1. Gd2H4S [R-3m]: r2SCAN spacing between the uppermost valence band and the next one of like spin 1.42 eV
2. TlMnCr2O8 [C2/m]: r2SCAN+U spacing between the uppermost valence band and the next one of like spin 0.56 eV
3. Li4HfVO6 [C2]: r2SCAN+U spacing between the uppermost valence band and the next one of like spin 1.46 eV
4. CuPdF4 [Pc]: r2SCAN spacing between the uppermost valence band and the next one of like spin 0.32 eV
5. Zn3CoAl8O16 [P-4m2]: r2SCAN+U spacing between the uppermost valence band and the next one of like spin 0.00 eV
6. RbCrP2S7 [C2]: r2SCAN spacing between the uppermost valence band and the next one of like spin 0.05 eV
7. Pb2V5O12 [P2/c]: r2SCAN+U spacing between the uppermost valence band and the next one of like spin 0.00 eV
8. tavorite-type basic ferric sulfate: r2SCAN+U spacing between the uppermost valence band and the next one of like spin 0.00 eV
9. C15H13NiS4 [P-1]: r2SCAN+rVV10 spacing between the uppermost valence band and the next one of like spin 0.66 eV
10. CrTiNbO6 [P4_2nm]: r2SCAN+U spacing between the uppermost valence band and the next one of like spin 0.00 eV
11. YMnGeO5 [P-1]: r2SCAN+U spacing between the uppermost valence band and the next one of like spin 0.10 eV
12. Cs3CeAc2O6 [C2/m]: r2SCAN+U spacing between the uppermost valence band and the next one of like spin 2.56 eV, separation of the valence-band edges of the two spin channels 2.56 eV
13. Li4GeIrO6 [C2]: r2SCAN spacing between the uppermost valence band and the next one of like spin 0.23 eV
14. Mn2SnF8 [C2/m]: r2SCAN+U spacing between the uppermost valence band and the next one of like spin 0.10 eV
15. CsGdTe4 [P4/nbm]: r2SCAN+rVV10 spacing between the uppermost valence band and the next one of like spin 0.63 eV
16. LiBaMnO3 [Cmcm]: r2SCAN+U spacing between the uppermost valence band and the next one of like spin 0.42 eV
17. LiTlCo2F8 [Cmmm]: r2SCAN+U spacing between the uppermost valence band and the next one of like spin 0.01 eV
18. Cs2KUSe4 [P2/m]: r2SCAN+rVV10 spacing between the uppermost valence band and the next one of like spin 0.15 eV
19. Mg2AlCr3S8 [R-3m]: r2SCAN spacing between the uppermost valence band and the next one of like spin 0.00 eV
20. RbCmPo2 [R-3m]: r2SCAN+rVV10 spacing between the uppermost valence band and the next one of like spin 0.01 eV
21. AcCuOsO6 [P1]: r2SCAN spacing between the uppermost valence band and the next one of like spin 0.01 eV
22. Ag3CuF6 [P2_1/c]: r2SCAN spacing between the uppermost valence band and the next one of like spin 0.00 eV
23. K3Fe2Se4 [Pnma]: r2SCAN+rVV10 spacing between the uppermost valence band and the next one of like spin 0.00 eV
24. double perovskite Ca2LaRuO6: r2SCAN spacing between the uppermost valence band and the next one of like spin 0.00 eV